DFT results

Q: What does anisotropic Eliashberg theory in r2SCAN give for Mg2RhAg (space group P4/mmm)?
A: The superconducting temperature by anisotropic Eliashberg theory in r2SCAN, with any correction for spin-orbit coupling is 0.0 K.